DFT results

Within HSE06@PBE, lead zirconium tin oxide (Pb3ZrSn2O9) [Cmmm] is found to have a calculated energy band gap of 3.81 eV. ordered KTa0.5Nb0.5O3 [R3m] (-0.75% biaxial strain parallel to (0001)) was studied in rev-vdW-DF2 (remark: doubtful), where its hole effective mass (harmonic mean over directions) equals 1.522 m0. Ge5SiN8 [I-4] was studied in MACE-MPA-0+D3(BJ) (machine-learned potential), where its modulus of rigidity (Hill average) equals 96.40 GPa, its VRH-averaged elastic modulus E equals 248.5 GPa, its elastic stiffness constant C11 equals 275.6 GPa, its elastic stiffness constant C12 equals 156.4 GPa, its elastic stiffness constant C13 equals 155.7 GPa and its elastic stiffness constant C33 equals 276.8 GPa. Within PBE+D3(BJ), TeCrO6 [Pm] (remark: doubtful) is found to have a hole effective mass (harmonic mean over directions) of 6.223 m0. Within PET-MAD-S 1.6 (machine-learned potential), WReTe4 [P-6m2] (remark: doubtful: it includes the strain energy of another functional's geometry) is found to have a heat of formation of 0.08 eV atom⁻¹. Within PBE, zinc-blende CuCl (remark: doubtful) is found to have a ν_H of 0.402 and a speed of sound (longitudinal, polycrystalline) of 3.925 km s⁻¹. Experimentally, it has a Poisson's ratio of 0.396 (zincblende, Hill average from single-crystal stiffnesses, ultrasonic pulse) and a longitudinal speed of sound of 3.512 km/s (zincblende, Hill average from single-crystal stiffnesses, ultrasonic pulse). Hf3ZrS6Se2 [Cm] was studied in MACE-MPA-0+D3(BJ) (machine-learned potential) (remark: without LO-TO splitting), where its highest phonon wavenumber at q = 0 (without LO–TO splitting) equals 324 cm^-1. Within PBEsol, TiSi5C6 [P3m1] (uniaxial [11-20] strain of +1%, laterally clamped) is found to have a calculated energy band gap of 0.87 eV.